Computed values

AM05 gives SnNb₄Sc₄Ge₃ (I4mm) (remark: doubtful: it includes the strain energy of another functional's geometry) a ScNbGe–ScNbSn mixing energy (P4/nmm endmembers as reference) of 15.74 meV/atom.
LDA predicts that InTi₄ (Immm) has a computed band-gap energy of 0.0 eV.
AM05 predicts that PtNb (P4/mmm) has a cell volume per atom of 16 Å³/atom.
LAK predicts that AuPtCaSr (F4̄3m) has a formation energy per atom of -0.9 eV atom⁻¹.
r²SCAN+SOC predicts that Bi₄SnS₇ (P3̄m1) (-1.2% uniaxial strain along [11-20]) has a computed minimum direct energy gap of 0.345 eV.
MS0 gives Mg5Ga (R32) a cell volume per atom of 21 Å³/atom.
TASK gives PtRbO₆Br (P312) a computed band-gap energy of 1.9 eV.
HSE06+D3(BJ) gives InPS₃ (C2/m) a cell volume per atom of 20 Å³/atom.